When cubic Li$_{4}$Zn$_{4}$AsP$_{3}$ (space group P$\bar{4}$3m) is calculated with PBEsol, the bulk elastic modulus is 68 GPa.